- Al7Ca2Ga [#21]: PBEsol formation energy from the elements -0.20 eV atom⁻¹
- SSb [#8]: OFR2 calculated energy gap 0.00 eV
- VNbO4 [Pbcn], (010) surface, 5.7 Å film: HSE06 largest on-site spin moment 1.538 μ_B
- CuV3(010) surface [#65], 3.9 Å film: HSE06 E_vac − EF 4.16 eV
- BiCoZr3 [#11]: HSEsol density of states within about 0.2 eV of the Fermi energy 0.585 states/eV per atom
- HfZr2Cu [P4/mmm]: r2SCAN-L density of states within about 0.4 eV of the Fermi energy 0.910 states/eV per atom
- C6Nb3Si2W [#156], Ta substituting for Nb (Ta_Nb) (site 1 of 3), 1 in 9: r2SCAN a-axis lattice constant 3.235 angstrom, lattice constant c 16.82 angstrom, average of the 4 shortest interatomic distances from the doping site 2.056 angstrom, per-atom volume change ΔV/V0 -0.023 %
- Ge5N8Sn [#82], neutral Ge vacancy defect (v_Ge) (site 2 of 2), 28-atom cell, from the pure elements: PBEsol energy of formation 7.69 eV
- Al6AuBa [#123], neutral Ba-on-Al antisite defect (Ba_Al) (5-fold site), 32-atom cell: WC density of states within about 0.4 eV of the Fermi energy 0.323 states/eV per atom
- BeCu2GeSe4 [#121], Sb substituting for Se (Sb_Se), 1 in 16: HSE12 density of states within about 0.4 eV of the Fermi energy 0.051 states/eV per atom
- CdH3I3S [#1], two-dimensional crystal, 2 layers: r2SCAN+D3(BJ) hole effective mass (harmonic mean over directions) 1.359 m₀
- Al3Ca2Rh(10-10) surface [#194], 9.6 Å film: HSE12s calculated energy gap 0.00 eV
- N2WY [#62], C substituting for N (C_N) (next to 3 W and 3 Y), 1 in 16: HSE06 substitution energy 1.88 eV
- Sr2NiZn2P3 [P63/mmc], Au substituting for Zn, 1 in 12: r2SCAN (remark: doubtful) spin polarisation near the Fermi level -22.51 %, largest on-site spin moment 0.287 μ_B
- AsNbOY(100) surface [#129], 5.9 Å film: TM (remark: doubtful: it includes the strain energy of another functional's geometry) surface energy γ 1.83 J/m2
- Co2Ni5Pd2 [#12]: r2SCAN bulk modulus B0 207 GPa
- O3SrTi(10-11) surface [#148], 13.3 Å film: r2SCAN electron affinity χ 0.83 eV [experiment: O3SrTi (Pm-3m): electron affinity 3.9 eV]
- Y2O2BrI [P4mm], sheet, 2 layers: LDA (remark: doubtful) electron effective mass m* 0.39 m₀
- Cr3Nb2Si [#194]: PBEsol density of states within about 0.4 eV of the Fermi energy 0.612 states/eV per atom
- Ni6SnY12 [#204], neutral Y vacancy defect (v_Y), 38-atom cell: r2SCAN density of states within about 0.4 eV of the Fermi energy 0.813 states/eV per atom
- RbSnCl3 [P21/m], (100) surface, 11.0 Å film: r2SCAN+D3(BJ)-ATM calculated energy gap 3.63 eV
- AgGaO4Zn2(100) surface [#121], 4.8 Å film: HISS calculated energy gap 3.00 eV
- CoNiGe [Pmc21]: PBEsol formation energy from the elements -0.29 eV atom⁻¹
- Mg2Pb3S4Se [#12]: HSE06 calculated maximum gap around the Fermi energy 0.870 eV, calculated HOMO-LUMO gap 0.870 eV